{"compound": "Ag8Al3Ga3", "space_group": "Pm, No. 6", "system": "Pm configuration, 42% heteroatomic pairs", "method": "PET-OMat-S (machine-learned potential)", "energy difference ΔE with respect to the Pm arrangement having 67% dissimilar-atom pairs [meV per atom]": -1.390}
{"compound": "GeBiSbSe4", "space_group": "Pm", "system": "Pm order with 56% unlike pairs", "method": "DFT-HSE06", "remark": "doubtful: it includes the strain energy of another functional's geometry", "energy difference ΔE with respect to the Pm arrangement having 67% dissimilar-atom pairs [meV per atom]": -3.694}